HISS + one-dimensional multiphonon theory with HSE06 coupling gives La on Hf's site next to interstitial H in monoclinic HfO2 (P21/c) (net spin 1 μB at charge +1 and 0 μB at charge 0, in a metastable form at charge 0) (remark: the host also self-traps holes; such values missed their lab check badly, and real capture can be far faster) a σp(T = 300 K) for direct multiphonon capture of a hole at a defect of charge 0 of 2.9e-15 cm². HSE06 + one-dimensional multiphonon theory gives the Ge–vacancy complex (Ge_Si–V_N) in β-silicon nitride (on the N site with 3 Si neighbours at a mean 1.74 Å, net spin 1 μB at charge -2 and 0 μB at charge -3, in a metastable form at charge -3) (remark: other routes probably dominate; the repulsion is overstated; such values missed their lab check badly, and real capture can be far faster) an electron-capture cross section of the -2 charge state at 300 K, direct multiphonon process of 6.7e-23 cm², an electron-capture cross section of the -2 charge state at 150 K, direct multiphonon process of 2.4e-24 cm², an electron-capture cross section of the -2 charge state at 450 K, direct multiphonon process of 3e-22 cm², a direct multiphonon electron capture coefficient at 300 K for the defect in charge state -2 of 9.3e-16 cm³/s and an apparent activation energy for thermally activated electron capture, from σn(T) near 300 K, capture at charge -2 of 0.11 eV. r2SCAN + one-dimensional multiphonon theory with HSE06 coupling predicts that the Sc–vacancy complex (Sc_Ga–V_N) in wurtzite gallium nitride (net spin 1 μB at charge +2 and 0 μB at charge +1) (remark: one charge would lose its carrier to a band; such values missed their lab check badly, and real capture can be far faster) has a σp(T = 300 K) for direct multiphonon capture of a hole at a defect of charge +1 of 1.9e-21 cm². HISS + one-dimensional multiphonon theory with HSE06 coupling gives W at an interstitial site in 4H-silicon carbide (net spin 1 μB at charge +1 and 0 μB at charge 0) (remark: other routes probably dominate; such values missed their lab check badly, and real capture can be far faster) an electron-capture cross section of the +1 charge state at 300 K, direct multiphonon process of 7e-19 cm².